Calculated properties

NpPt3 (P63/mmc), neutral Pt vacancy (site 1 of 2), 32-atom cell, Np-rich / MACE-MPA-0 (machine-learned potential) / defect formation energy: 0.46 eV
Ga5AlN6 (#25), neutral N vacancy defect (site 4 of 4), 48-atom supercell, elemental reference states / r2SCAN meta-GGA / defect formation energy: 4.31 eV
Fe2Al3 (#139), neutral Al on the Fe site, Fe-rich limit, 25-atom supercell / MACE-MPA-0 (machine-learned potential) / defect formation energy: 1.47 eV
Ga3AlN2Sb2 (P1), neutral Ga vacancy (site 1 of 6), 32-atom cell, from the pure elements / HSE06 hybrid DFT (remark: doubtful: it includes the strain energy of another functional's geometry) / defect formation energy: 0.89 eV
Pb6S2Se3Te (#164), neutral native S interstitial, 36-atom supercell, elemental reference states / rev-vdW-DF2 (remark: doubtful: it includes the strain energy of another functional's geometry) / defect formation energy: 1.15 eV
NaScBi2O6 (#146), neutral native O interstitial, 30-atom supercell, elemental reference states / r2SCAN meta-GGA / defect formation energy: 0.87 eV
Sc3PtC (#74), neutral Sc vacancy defect (13-fold site), 30-atom supercell, elemental reference states / PET-OMAD-S (machine-learned potential) (remark: doubtful: a label or description may not fit the structure that was computed) / defect formation energy: 3.77 eV
Y2AgZn4Al3 (P-4m2), neutral Zn vacancy (site 2 of 3), 30-atom cell, from the pure elements / HSE06 hybrid DFT (remark: doubtful: it includes the strain energy of another functional's geometry) / defect formation energy: 0.80 eV
In3Sn (Pm-3m), neutral C interstitial, 32-atom cell, In-rich / r2SCAN meta-GGA (remark: doubtful) / defect formation energy: 2.46 eV
Bi2InO4F (#12), neutral native O interstitial, 24-atom supercell, elemental reference states / DFT-LDA (remark: doubtful: it includes the strain energy of another functional's geometry) / defect formation energy: 1.20 eV
InAl3N4 (#6), neutral N vacancy defect (site 6 of 8), 32-atom supercell, elemental reference states / r²SCAN+D3(BJ) (remark: doubtful: it includes the strain energy of another functional's geometry) / defect formation energy: 5.24 eV
In6GaP4As3 (#1), neutral In on the P site (site 3 of 4), 28-atom supercell, elemental reference states / r2SCAN meta-GGA / defect formation energy: 2.46 eV